Simulation summary

Formula & Symmetry & Case & Method & Result \\
\hline
CuInSn & P4$_{2}$/mmc & on the lattice of AuInSn & r²SCAN+D3(BJ)+SOC & electronic density of states near the Fermi level (within about 0.2 eV) 0.360 states/eV per atom \\
CoTi$_{3}$ & Immm & - & AM05 & electronic density of states near the Fermi level (within about 0.2 eV) 1.196 states/eV per atom; ⟨v$_{F}$⟩ 2.414 10⁵ m/s \\
AgCuHgSe$_{2}$SnTe$_{2}$ & C2 & +1.6% biaxial strain in the (010) plane & r2SCAN meta-GGA & electronic density of states near the Fermi level (within about 0.2 eV) 0.076 states/eV per atom; ΔE vs. the undeformed cell 2.015 meV atom⁻¹; average in-plane stress (tensile positive) 0.677 GPa \\
NbVMo2 & Fm-3m & - & HSE06 hybrid DFT & electronic density of states near the Fermi level (within about 0.2 eV) 0.545 states/eV per atom; ⟨v$_{F}$⟩ 7.989 10⁵ m/s; G$_{VRH}$ 67.33 GPa; modulus of elasticity (Hill average) 184.8 GPa; elastic constant C$_{11}$ 420.4 GPa; elastic constant C$_{12}$ 152.5 GPa \\
Pd$_{2}$TaZn & P4/mmm & - & OFR2 & electronic density of states near the Fermi level (within about 0.2 eV) 0.473 states/eV per atom \\
Ca$_{3}$Mg & Pm$\bar{3}$m & - & DFT-LDA & electronic density of states near the Fermi level (within about 0.2 eV) 1.215 states/eV per atom \\
Ca2HgNAs & P4/mmm & - & rVV10 & electronic density of states near the Fermi level (within about 0.2 eV) 0.295 states/eV per atom \\
B$_{6}$TaW$_{2}$ & R$\bar{3}$m & - & r2SCAN meta-GGA & electronic density of states near the Fermi level (within about 0.2 eV) 0.283 states/eV per atom \\
ReB2-type B$_{2}$Ru & P6$_{3}$/mmc & +1% uniaxial strain along [0001] & HSE06 hybrid DFT & electronic density of states near the Fermi level (within about 0.2 eV) 0.212 states/eV per atom; ΔE vs. the undeformed cell 2.450 meV atom⁻¹; applied uniaxial stress (σ > 0 for tension) 8.447 GPa \\
Cu$_{2}$Ga$_{3}$La & P6/mmm & - & r²SCAN+SOC & electronic density of states near the Fermi level (within about 0.2 eV) 0.282 states/eV per atom \\
B$_{6}$Nb$_{2}$Zn & P6/mmm & - & r²SCAN+rVV10 & electronic density of states near the Fermi level (within about 0.2 eV) 0.184 states/eV per atom \\
rhombohedral CNi$_{3}$ & - & -1.2% biaxial strain in the (0001) plane & DFT (PBEsol) & electronic density of states near the Fermi level (within about 0.2 eV) 0.657 states/eV per atom; ΔE vs. the undeformed cell 2.674 meV atom⁻¹; average in-plane stress (tensile positive) -3.822 GPa \\
CdTe & P63/mmc & - & LDA+SOC & electronic density of states near the Fermi level (within about 0.2 eV) 0.246 states/eV per atom; ⟨v$_{F}$⟩ 4.979 10⁵ m/s \\
AlGaNbTi & Pmmm & -1% biaxial strain in the (100) plane & DFT (PBEsol) & electronic density of states near the Fermi level (within about 0.2 eV) 0.566 states/eV per atom; ⟨v$_{F}$⟩ 4.753 10⁵ m/s; ΔE vs. the undeformed cell 1.066 meV atom⁻¹; average in-plane stress (tensile positive) -1.065 GPa \\
Ti2Ni & I4/mmm & - & DFT (PBEsol) & electronic density of states near the Fermi level (within about 0.2 eV) 0.762 states/eV per atom; ⟨v$_{F}$⟩ 3.392 10⁵ m/s \\
CN$_{2}$NbZr$_{2}$ & I4mm & on the lattice of HfZr2CN2 & rMS-RPBEl & electronic density of states near the Fermi level (within about 0.2 eV) 0.321 states/eV per atom \\
Cu$_{4}$PdSr & P$\bar{6}$m2 & - & HISS+SOC & electronic density of states near the Fermi level (within about 0.2 eV) 0.255 states/eV per atom \\
Ta7Mo & Cmmm & -2.4% biaxial strain in the (010) plane, other dimensions held & r2SCAN meta-GGA & electronic density of states near the Fermi level (within about 0.2 eV) 1.075 states/eV per atom; ΔE vs. the undeformed cell 31.06 meV atom⁻¹; average in-plane stress (tensile positive) -12.40 GPa \\
anti-ThCr2Si2-type BiGd$_{2}$O$_{2}$ & - & +1% uniaxial strain along [001] & HSE12 & electronic density of states near the Fermi level (within about 0.2 eV) 0.101 states/eV per atom; DOS spin polarization near E$_{F}$ -1.43 %; maximum atom-resolved spin moment 6.942 Bohr magnetons; ΔE vs. the undeformed cell 0.638 meV atom⁻¹; applied uniaxial stress (σ > 0 for tension) 0.997 GPa \\
IrMg$_{2}$Pd & Fm$\bar{3}$m & - & DFT-LDA & electronic density of states near the Fermi level (within about 0.2 eV) 0.328 states/eV per atom; ⟨v$_{F}$⟩ 7.880 10⁵ m/s \\
NZr & P$\bar{6}$2m & - & HSE06 hybrid DFT & electronic density of states near the Fermi level (within about 0.2 eV) 0.502 states/eV per atom \\
Au$_{2}$BaSn$_{2}$ & I4/mmm & on the lattice of BaAu2Ga2 & r2SCAN meta-GGA & electronic density of states near the Fermi level (within about 0.2 eV) 0.377 states/eV per atom \\
epsilon-NTi$_{2}$ & - & - & HISS & electronic density of states near the Fermi level (within about 0.2 eV) 0.352 states/eV per atom \\
KO$_{3}$Ru & P4/mmm & - & DFT (PBEsol) & electronic density of states near the Fermi level (within about 0.2 eV) 0.753 states/eV per atom; intraband plasma frequency ω$_{p}$ (isotropic average) 5.190 eV; basal-plane Drude plasma energy ħω_p 5.202 eV; intraband plasma frequency ω$_{p}$ (E ∥ c) 5.166 eV; directionally averaged resistivity–mean free path product 7.641 10⁻¹⁶ Ω m²; in-plane ρ$_{0}$ × λ (⊥ c) 7.653 10⁻¹⁶ Ω m² \\